Within diffusion Monte Carlo on cohesion (with LDA's fixed nodes, against r2SCAN+rVV10), CaBePH (space group P3m1) is found to have a correction by diffusion Monte Carlo to the cohesive energy of -0.32 eV per atom. Within PBE, Ca5Ni2B4N6 (space group C2) is found to have a density of 3.24 g/cm³, an energy above competing phases of 40 meV/atom, a cohesive energy of 5.44 eV/atom and a states at Fermi level of 0.05 per eV per atom. PtAu3Sn6 (space group P3m1) was studied in r²SCAN, where its formation energy equals -0.19 eV/atom. spinel mercury chromite was studied in PBE0, where its formation energy equals -1.77 eV/atom.